First-principles data

## BN in F-43m, S on N's site next to a vacancy of B, charge +1, spin 1/2, about Cs symmetry, nucleus: B with 4 N at 1.55 to 1.58 Å, 1.55 Å from the atom with the most spin, mean of 2 alike
PBEsol on HSE06 geometries results
remark: may be spin-contaminated
a_iso(¹¹B): -9.38 MHz
A_dip(¹¹B) (A∥ = A_iso + 2A_dip): 1.67 MHz
nuclear quadrupole coupling constant of ¹¹B: 0.29 MHz
local spin population from Voronoi analysis: 0.001 electrons